Calculated properties

With optB88-vdW, we obtain for Ti7C2N5 [No. 12] (C2/m-ordered, unlike-pair fraction 48%) (remark: doubtful: it includes the strain energy of another functional's geometry) a total energy with respect to the C2/m configuration with 52% unlike-atom pairs of 2.752 meV atom⁻¹.